First-principles data

formula & symmetry & system & theory & result \\
\hline
FeCaF$_5$ & C2/c, monoclinic & - & r²SCAN+U & conduction-band density-of-states effective mass 42 m0; N$_c$ at 300 K 6.9e+21 per cm³; ΔE to next CB (same spin) 0.00 eV; effective mass of a hole (m*$_h$) 3.3 m0; density of states effective mass of holes 13 m0; VB effective density of states at 300 K 1.2e+21 per cm³ \\
AuNi$_2$Sc$_2$ & P4/mbm, tetragonal & - & r2SCAN & electronic density of states at the Fermi level N(E$_F$) 0.72 per eV per atom \\
Ni$_{12}$SiSb$_3$ & P4/mmm, tetragonal & - & r2SCAN & average Bader charge of Ni -0.12 e; average Bader charge of Si 0.40 e; average Bader charge of Sb 0.33 e \\
RuMoTi$_6$ & I4/mmm, tetragonal & - & r2SCAN & bare plasma frequency ω$_{pl}$ 3.87 eV; root mean square (RMS) electron velocity on the Fermi surface 3.39 ×10⁵ m/s; resistivity–mean free path product (ρλ) 11.8 ×10⁻¹⁶ Ω m²; minimum plasma frequency 2.63 eV; maximum Drude plasma frequency 4.36 eV; resistivity scaling figure of merit ρλ for the best axis 9.50 ×10⁻¹⁶ Ω m² \\
SnGa$_2$Nb$_5$ & Fmmm, orthorhombic & Sn-119 Mossbauer data & r2SCAN & Sn IS vs. CaSnO$_3$ or SnO$_2$ 1.56 mm/s; Mössbauer quadrupole splitting of tin -0.68 mm/s; electric field gradient (EFG) V$_{zz}$ at tin nuclei 8.24 ×10²¹ V/m²; EFG asymmetry (Sn) 0.01 \\
Al$_2$Ir$_2$CoTi$_2$Li & P$\bar{4}$m2, tetragonal & - & r2SCAN & Co-projected spin moment magnitude from a calculation with spin-orbit coupling 1.44 μB \\
NiNbY & Pmmn, orthorhombic & - & r2SCAN & CIELAB lightness L* 81; CIELAB a* -1; b* coordinate in CIELAB colour space 5; metric chroma C*$_{ab}$ 6 \\
SnRb$_2$H$_4$ & P2$_1$/m, monoclinic & - & r²SCAN shifted to the HSE06 gap & long-wavelength index of refraction 1.87; electronic contribution to the dielectric constant 3.52; refractive index at 589 nm 2.00; Δn (long-wavelength limit) 0.057; birefringence Δn at 589 nm 0.113; Abbe's number 7.3 \\